compound  symmetry  system  functional  cleaving energy [J/m²]
trigonal WSSe  P-3m1  2D sheet, 4 layers  PBE+D3(BJ)  0.57
WSTe  P-3m1  sheet, 2 layers  rev-vdW-DF2  0.36
orthorhombic Sb2Se3  Pnma  2D sheet, 1 layer  PET-MAD-S 1.6+D3(BJ) (machine-learned potential)  0.44
3R-WS2  R3m  2D sheet, 1 layer  PBE+D3(BJ)  0.55
tetragonal CuSnO2  P4mm  2D sheet, 3 layers  rev-vdW-DF2  0.27
TiOCl  Pmmn  sheet, 2 layers  DFT (LDA)  0.18
trigonal ZrSeTe  P3m1  2D sheet, 3 layers  PBE+D3(BJ)  0.52
CdI2-type FeCl2  -  2D sheet, 1 layer  rev-vdW-DF2  0.24